Simulation summary

The reaction [C6H6N]* + Mo(MeCp)(CO)2(NO) → [C6H6N]Mo(MeCp)(CO)(NO)* + CO (Mo(MeCp)(CO)2(NO) = dicarbonyl(methylcyclopentadienyl)(nitrosyl)molybdenum) at a full inhibitor layer of aniline (bound by aniline → C6H6N* + ½ H2; 4.5 per nm²), less one molecule per cell, on bare TiN(100) (1.78 nm² cell) was studied in optB88-vdW//r²SCAN+rVV10 (remark: not checked against measurements; from a constrained structure, not a true saddle), where its ETS relative to the separated reactants equals 0.73 eV.